{"compound": "PdSbSr", "space_group": "#194", "system": "(11-20)-oriented surface, slab thickness = 4.5 Å", "method": "DFT-HSE06", "calculated band gap [eV]": 0.00}
{"compound": "Al2InNP2", "space_group": "#44", "method": "r²SCAN+D4", "calculated band gap [eV]": 1.34}
{"compound": "Bi2HgSn2", "space_group": "#127", "system": "(100)-oriented surface, slab thickness = 12.9 Å", "method": "HSEsol+SOC", "calculated band gap [eV]": 0.00}
{"compound": "TaV2", "space_group": "#194", "lab value": "band gap 0 eV (C14, a metal, no gap)", "method": "DFT-HSE06", "calculated band gap [eV]": 0.00}